First-principles data

Within r2SCAN on r2SCAN+rVV10 geometries, a Cl atom (in ClH3MoO3; bonded to Mo) of the adsorbed product of the step O-MoCl2(OH)2* + H2O → O-MoCl(OH)3* + HCl (earlier: MoCl5 binds at O-H and loses Cl as HCl, then H2O replaces the grafted group's Cl with OH, releasing HCl (twice)) on α-cristobalite SiO2 (101) with silanol number αOH = 4.9 nm⁻² (single silanols) (θ = 0.61 nm⁻²) (remark: the product may have lower forms) is found to have an atoms-in-molecules (AIM) charge on Cl in the ground state of -0.60 e, a Bader charge of Cl with the core hole (hole charge included) of 0.08 e and a core-hole-induced increase in the adsorbate's Bader electron count (overestimates CT) of 0.21.